Computed values

formula, symmetry, system, method, result
dimolybdenum trioxide, No. 167, "(01-12) face, on: cation", r2SCAN+U, CO adsorption energy (ΔE_ads) at a cationic metal or metalloid center -1.16 eV; H2O adsorption energy (ΔE_ads) at a cationic metal or metalloid center -1.37 eV; ΔΔE_ads(CO − H2O) at a metal/metalloid ion site 0.21 eV
In2SiTe, No. 122, -, HSE06, net magnetization 0.00 μB/atom